## Zn3Al (P4/mmm)
r²SCAN results
average QTAIM atomic volume of Zn: 15.1 Å³
average QTAIM atomic volume of Al: 13.9 Å³

## tetragonal As4 Au1 Cu3 La2 (P-4m2)
r²SCAN results
average QTAIM atomic volume of La: 21.7 Å³
average QTAIM atomic volume of Cu: 13.6 Å³
average QTAIM atomic volume of Au: 21.9 Å³
average QTAIM atomic volume of As: 21.6 Å³

## monoclinic Br6 Cs1 Mn2 Na1 (C2/c)
r²SCAN+U+rVV10 results
average QTAIM atomic volume of Cs: 38.6 Å³
average QTAIM atomic volume of Na: 9.9 Å³
average QTAIM atomic volume of Mn: 15.2 Å³
average QTAIM atomic volume of Br: 42.9 Å³

## orthorhombic Ba2 Ge4 Ir4 Mg1 (Cmcm)
r²SCAN results
average QTAIM atomic volume of Ba: 25.6 Å³
average QTAIM atomic volume of Mg: 7.4 Å³
average QTAIM atomic volume of Ir: 24.9 Å³
average QTAIM atomic volume of Ge: 18.0 Å³

## tetragonal Cu2 Pd6 Pt1 (P42/mnm)
r²SCAN results
average QTAIM atomic volume of Pd: 15.0 Å³
average QTAIM atomic volume of Pt: 17.0 Å³
average QTAIM atomic volume of Cu: 11.0 Å³

## orthorhombic Ba4 O2 Rh1 (Cmcm)
r²SCAN+rVV10 results
average QTAIM atomic volume of Ba: 27.7 Å³
average QTAIM atomic volume of Rh: 35.3 Å³
average QTAIM atomic volume of O: 17.2 Å³

## tetragonal Al3 Ru2 (I4/mmm)
r²SCAN results
average QTAIM atomic volume of Ru: 25.1 Å³
average QTAIM atomic volume of Al: 5.8 Å³

## monoclinic Ni7 P4 Sc3 (C2/m)
r²SCAN results
average QTAIM atomic volume of Sc: 9.8 Å³
average QTAIM atomic volume of Ni: 11.9 Å³
average QTAIM atomic volume of P: 16.1 Å³

## hexagonal As1 Cr2 (P-62m)
r²SCAN results
average QTAIM atomic volume of Cr: 12.4 Å³
average QTAIM atomic volume of As: 21.0 Å³

## orthorhombic C1 N2 O1 Sn2 (Pccn)
r²SCAN results
average QTAIM atomic volume of Sn: 25.3 Å³
average QTAIM atomic volume of C: 6.2 Å³
average QTAIM atomic volume of O: 13.3 Å³
average QTAIM atomic volume of N: 16.2 Å³

## monoclinic Al1 As2 Ba1 Li1 (C2/m)
r²SCAN results
average QTAIM atomic volume of Li: 3.5 Å³
average QTAIM atomic volume of Ba: 28.6 Å³
average QTAIM atomic volume of Al: 8.3 Å³
average QTAIM atomic volume of As: 40.3 Å³

## Sr3YIn4 (P4/mmm)
r²SCAN results
average QTAIM atomic volume of Sr: 21.7 Å³
average QTAIM atomic volume of Y: 19.1 Å³
average QTAIM atomic volume of In: 41.9 Å³

## cubic F6 Fr2 Li1 Tl1 (Fm-3m)
r²SCAN results
average QTAIM atomic volume of Fr: 33.5 Å³
average QTAIM atomic volume of Li: 3.9 Å³
average QTAIM atomic volume of Tl: 14.7 Å³
average QTAIM atomic volume of F: 15.3 Å³

## tetragonal Ge1 Rh2 Si1 Sr1 (P4/nmm)
r²SCAN results
average QTAIM atomic volume of Sr: 16.7 Å³
average QTAIM atomic volume of Rh: 20.9 Å³
average QTAIM atomic volume of Ge: 16.9 Å³
average QTAIM atomic volume of Si: 14.8 Å³

## hexagonal Al2 Au3 Pd3 (P-62m)
r²SCAN results
average QTAIM atomic volume of Pd: 18.2 Å³
average QTAIM atomic volume of Au: 19.4 Å³
average QTAIM atomic volume of Al: 6.4 Å³

## trigonal Cl6 Ga1 In1 U1 (P-31c)
r²SCAN+U results
average QTAIM atomic volume of In: 33.2 Å³
average QTAIM atomic volume of Ga: 24.5 Å³
average QTAIM atomic volume of U: 19.2 Å³
average QTAIM atomic volume of Cl: 35.8 Å³